Sc3S4 (space group I4/mmm); DFT-r2SCAN; single-crystal elastic constant C11: 211 GPa; single-crystal elastic constant C12: 32.6 GPa; single-crystal elastic constant C13: 28.5 GPa; single-crystal elastic constant C33: 202 GPa; single-crystal elastic constant C44: 46.6 GPa; single-crystal elastic constant C66: 45.8 GPa